First-principles data

an As dangling bond (backed by one Al, one Ga and one In) near the interface of Al2O3 on As-terminated In0.5Ga0.5As(001) (1.1 Å into the In0.5Ga0.5As from interface 1, the upper As-terminated (001) face of In0.5Ga0.5As against Al2O3, total charge 0, reaction: As-H + H′2 → As-H′ + HH′) was studied in RPBE (remark: one path at one site in one model; an end point may not be fully relaxed; more than one step, with one saddle converged; not checked against measurements), where its transition state (TS) energy with the non-interacting neutral passivated defect and H2 gas molecule as the reference equals 1.47 eV.